At the rev-vdW-DF2//r²SCAN+rVV10 level, the reaction AsH3(g) → AsH2* + H* (dissociative adsorption) at the two atoms of one dimer (bare Si and bare Si) on adsorbate-free Si0.5Ge0.5(001)-(2×1) (2.46 nm² cell) (remark: not checked against measurements; one random arrangement of the alloy) shows an adsorption energy before reaction (negative if bound) of -0.89 eV and a reaction energy (from the separated reactants to the product) of -2.17 eV.
At the RPBE//r²SCAN+rVV10 level, the ligand transfer F* + SiCl2(CH3)2 → Cl* + SiFCl(CH3)2, which hands Cl to a top Ga atom (originally bonded to 5 F) on 5-fold site on the GaF3(01-12) surface (2.01 nm² cell) (remark: not checked against measurements) shows an adsorption energy before reaction (negative if bound) of 0.13 eV and a reaction energy (from the separated reactants to the adsorbed products, before desorption) of 0.08 eV.
At the HSE06-D3(BJ)//r²SCAN+rVV10 level, the reaction O-H* + SiH2(NHtBu)2 → O-SiH2(NHtBu)* + tBuNH2 (first ligand exchange) on alpha-cristobalite SiO2 (101) surface, single silanol coverage 4.9 /nm² (1.63 nm² cell) (remark: not checked against measurements) shows an adsorption energy before reaction (negative if bound) of -1.20 eV, a reaction energy (from the separated reactants to the separated products) of -1.25 eV, a reaction energy (from the separated reactants to the adsorbed products, before desorption) of -1.77 eV and a desorption energy of the gaseous product of 0.52 eV.
According to r²SCAN+rVV10, the etch step *Ga + *OH + HF(g) → *Ga-F + H2O(g) (HF turning OH into H2O) on GaAs(110), with one OH on each top Ga and one H on each top As (1.35 nm² cell) (remark: not checked against measurements; the surface is metastable, as it has a lower form) has an adsorption energy before reaction (negative if bound) of -0.89 eV, a reaction energy (from the separated reactants to the separated products) of -0.40 eV, a reaction energy (from the separated reactants to the adsorbed products, before desorption) of -1.00 eV and a desorption energy of the gaseous product of 0.60 eV.
According to RPBE//r²SCAN+rVV10, the reaction Mg(C5H5)2(g) + NH2* → NH(MgC5H5)* + C5H6(g) (exchange with a surface group; the two bonds swap partners) at a surface Ga atom on otherwise H-terminated GaN(0001) (H on three top atoms in four, a neighbouring Ga bears H, 1.05 nm² cell) (remark: not checked against measurements; the surface rearranged as it relaxed) has an adsorption energy before reaction (negative if bound) of 0.10 eV, a reaction energy (from the separated reactants to the separated products) of 0.33 eV, a reaction energy (from the separated reactants to the adsorbed products, before desorption) of 0.59 eV and a desorption energy of the gaseous product of -0.26 eV.
According to ωB97M-V//r²SCAN+rVV10 with a CCSD(T) cluster correction, the etch step (*Si)SiF3 + HF(g) → *SiH + SiF4(g) (HF breaking the last Si-Si back bond) on mono-H-terminated Si(111), one H per top-layer Si (1.15 nm² cell) (remark: not checked against measurements) has an adsorption energy before reaction (negative if bound) of -0.20 eV, a reaction energy (from the separated reactants to the separated products) of -1.29 eV, a reaction energy (from the separated reactants to the adsorbed products, before desorption) of -1.41 eV and a desorption energy of the gaseous product of 0.11 eV.
At the HSE06-D3(BJ)//r²SCAN+rVV10 level, the reaction O-MoO2Cl* + H2O → O-MoO2(OH)* + HCl (co-reactant's ligand exchange; following O-H* + MoO2Cl2 → O-MoO2Cl* + HCl; the grafted Mo is bonded to one O and one OH of the surface) on non-crystalline InGaZnO4 with 6.9 surface OH per nm² (1.16 nm² cell) (remark: not checked against measurements; one patch of a glass that a learned potential made) shows an adsorption energy before reaction (negative if bound) of -1.10 eV, a reaction energy (from the separated reactants to the separated products) of 0.43 eV and a reaction energy (from the separated reactants to the separated products, at the best site found) of 0.26 eV.
At the HSE06-D3(BJ)//r²SCAN+rVV10 with a ωB97M-V cluster correction level, the etch step (*Ge)GeF3 + HCl(g) → *GeH + GeClF3(g) (HCl breaking the last Ge-Ge back bond; once the site has reacted with 2 HF) on Ge(100)(2×1) with two H atoms per dimer (one on each Ge) (1.28 nm² cell) (remark: not checked against measurements) shows an adsorption energy before reaction (negative if bound) of -0.27 eV.
According to HSE06-D3(BJ)//r²SCAN+rVV10, the etch step *Al + *OH + HF(g) → *Al-F + H2O(g) (HF turning OH into H2O) on AlN(0001) with a mixed termination of 75% Al–OH and 25% Al–H2O (1.00 nm² cell) (remark: not checked against measurements; other bonds change too; the polar slab has an unscreened field; the surface is metastable, as it has a lower form) has an adsorption energy before reaction (negative if bound) of -0.82 eV.
At the RPBE//r²SCAN+rVV10 level, the etch step CH3F(g) → CH3 (on 1 O) + F (on 1 Ti) (CH3F breaking its C-F bond) on bare anatase TiO2(101) (1.16 nm² cell) (remark: not checked against measurements) shows an adsorption energy before reaction (negative if bound) of 0.00 eV and a reaction energy (from the separated reactants to the product) of -0.58 eV.
According to RPBE//r²SCAN+rVV10, the reaction NH3(g) + CH3* → NH2* + CH4(g) (exchange with a surface group; the molecule's H atom bonds to the surface group's C atom, and the rest of the molecule stays on the surface) at a surface Ga atom on (0001)-oriented GaN with an otherwise H-terminated surface and one Sc in place of the nearest top atom of the same kind that is not bound to the reacting site (H on three top atoms in four, a neighbouring Ga bears H, 1.05 nm² cell) (remark: not checked against measurements; the surface rearranged as it relaxed) has an adsorption energy before reaction (negative if bound) of -0.30 eV, a reaction energy (from the separated reactants to the separated products) of 0.31 eV and a reaction energy (from the separated reactants to the adsorbed products, before desorption) of 0.98 eV.
According to rev-vdW-DF2//r²SCAN+rVV10, the etch step Br2(g) → Br (on 1 Hf and 1 O) + Br (on 2 Hf) (Br2 breaking its Br-Br bond) on bare monoclinic HfO2(-111) (1.31 nm² cell) (remark: not checked against measurements) has an adsorption energy before reaction (negative if bound) of -0.77 eV and a reaction energy (from the separated reactants to the product) of -0.87 eV.